Simulation summary

[DFT (r2SCAN)] MgPtO3 [C2/m]: shear modulus of elasticity = 75 GPa, elastic modulus = 194 GPa
[r²SCAN+U] Ca2Ni3O8 [C2/m]: shear modulus of elasticity = 61 GPa, elastic modulus = 161 GPa
[DFT (r2SCAN)] Mn-Ni-Be compound Mn₂NiBe [P4/nmm]: shear modulus of elasticity = 53 GPa, elastic modulus = 136 GPa
[DFT (r2SCAN)] Si2Te3 [C2/m]: shear modulus of elasticity = 4 GPa, elastic modulus = 11 GPa
[DFT (r2SCAN)] Li₂Ba₄SrGa₂P₄H₂S₂ [Pm]: shear modulus of elasticity = 30 GPa, elastic modulus = 73 GPa
[r²SCAN+rVV10] KLi₂Ba₃Ag₂Po₂Te₆ [Cmm2]: shear modulus of elasticity = 19 GPa, elastic modulus = 48 GPa
[DFT (r2SCAN)] praseodymium nickel aluminum silicide (PrNi₂AlSi₂) [Cmmm]: shear modulus of elasticity = 80.5 GPa, elastic modulus = 202 GPa
[DFT (r2SCAN)] Hf-Re-Os compound Hf₈ReOs₇ [Pm3̄m]: shear modulus of elasticity = 128 GPa, elastic modulus = 324 GPa
[DFT (r2SCAN)] Fe-Co-Be compound FeCo₂Be [P4/mmm]: shear modulus of elasticity = 113 GPa, elastic modulus = 282 GPa
[DFT (r2SCAN)] hafnium titanium nitride (Hf₂TiN₃) [I4/mmm]: shear modulus of elasticity = 170 GPa, elastic modulus = 422 GPa
[DFT (r2SCAN)] BaCu [P63/mmc]: shear modulus of elasticity = 7 GPa, elastic modulus = 19 GPa
[DFT (r2SCAN)] BaY₆Si₃B₆O₂₄F₂ [P3m1]: shear modulus of elasticity = 72 GPa, elastic modulus = 187 GPa
[DFT (r2SCAN)] cobalt tungsten nitride (CoWN₂) [P6₃/mmc]: shear modulus of elasticity = 149 GPa, elastic modulus = 382 GPa
[DFT (r2SCAN)] TlSbO2 [I-4]: shear modulus of elasticity = 10 GPa, elastic modulus = 24 GPa
[r²SCAN+rVV10] Ga-Bi compound GaBi [P4/nmm]: shear modulus of elasticity = 13 GPa, elastic modulus = 35 GPa
[r²SCAN+U] sodium manganese gallium fluoride (Na₅Mn₂GaF₁₂) [P1̄]: shear modulus of elasticity = 27 GPa, elastic modulus = 68 GPa
[r²SCAN+rVV10] ordered Sn₀.₂₅Ge₀.₇₅Se [R3m]: shear modulus of elasticity = 24 GPa, elastic modulus = 59 GPa
[DFT (r2SCAN)] Be2Ge3O8 [Pmn21]: shear modulus of elasticity = 150 GPa, elastic modulus = 367 GPa
[DFT (r2SCAN)] V₂GaN MAX phase: shear modulus of elasticity = 111 GPa, elastic modulus = 270 GPa
[DFT-PBEsol] Ca-Y-Sn compound CaY₂Sn [P4/mmm]: shear modulus of elasticity = 29 GPa, elastic modulus = 72 GPa
[DFT (r2SCAN)] Ti₂O₂N [Immm]: shear modulus of elasticity = 114 GPa, elastic modulus = 295 GPa
[DFT (r2SCAN)] Sc-Tc-Au compound Sc₂TcAu [P4/mmm]: shear modulus of elasticity = 44 GPa, elastic modulus = 119 GPa
[r²SCAN+rVV10] vanadium chromium boride (VCrB₈) [P2/m]: shear modulus of elasticity = 265 GPa, elastic modulus = 593 GPa
[DFT (r2SCAN)] ordered Ba₁.₇₅Sr₀.₂₅BiAlO₆ [P4̄3m]: shear modulus of elasticity = 94 GPa, elastic modulus = 232 GPa